Computed values

Crystal & Theory & Remark & Vacancy-impurity binding energy EB [eV] & Exchange barrier [eV] & Solute relaxation volume (ΔV_rel) [Å3] & Solute diffusion coefficient as log₁₀ D (D in cm²/s) \\
\hline
isolated Pb atom in bulk Ag subjected to −0.8 GPa at 800 °C & VASP (PBE) & positive pressure is hydrostatic tension & 0.307 & 0.301 & 10.4 & -7.931 \\